Computed values

potassium gold copper telluride (K₂AuCuTe₂) [C2/m] / LDA (remark: doubtful) / average electronic part of the relative permittivity 7.016 / isotropically averaged refractive index n(λ → ∞) 2.649
barium calcium arsenide (BaCa₈As₆) [R3̄] / PBEsol / average electronic part of the relative permittivity 7.894 / isotropically averaged refractive index n(λ → ∞) 2.810
MgZn2Se3 [Cmc21] / r²SCAN+D3(BJ) / average electronic part of the relative permittivity 5.495 / isotropically averaged refractive index n(λ → ∞) 2.344
Zn3SbI3 [Pm] / PBEsol (remark: doubtful) / average electronic part of the relative permittivity 6.544 / isotropically averaged refractive index n(λ → ∞) 2.558
ordered BaI₀.₅Cl₁.₅ [Cm] / r2SCAN / average electronic part of the relative permittivity 3.164 / isotropically averaged refractive index n(λ → ∞) 1.779
sodium lanthanum tantalum oxide (NaLa₂TaO₆) [R3] / r²SCAN+D3(BJ)-ATM / average electronic part of the relative permittivity 4.157 / isotropically averaged refractive index n(λ → ∞) 2.039 / extraordinary minus ordinary refractive index -0.063
ScAlO3 [R3c] / r2SCAN / average electronic part of the relative permittivity 3.906 / isotropically averaged refractive index n(λ → ∞) 1.976 / extraordinary minus ordinary refractive index -0.059
CsRb2Au3P2 [R-3m] / PBEsol (remark: doubtful) / average electronic part of the relative permittivity 7.833 / isotropically averaged refractive index n(λ → ∞) 2.799
B1 magnesium selenide / r²SCAN+D3(BJ) / average electronic part of the relative permittivity 5.758 / isotropically averaged refractive index n(λ → ∞) 2.400 / extraordinary minus ordinary refractive index 0.000; vs measured: electronic permittivity = 5.95 (rock-salt), refractive index = 2.48 (halite type, at 589 nm)
silver lutetium bismuth telluride (Ag₂LuBiTe₄) [P2/m] / HLE16 (remark: doubtful) / average electronic part of the relative permittivity 13.01 / isotropically averaged refractive index n(λ → ∞) 3.607
Ca₂SbBr [R3̄m] / PBEsol (remark: doubtful) / average electronic part of the relative permittivity 7.235 / isotropically averaged refractive index n(λ → ∞) 2.690
Cd₂Mg₄TeSe₅ [P1] / PBEsol / average electronic part of the relative permittivity 5.644 / isotropically averaged refractive index n(λ → ∞) 2.376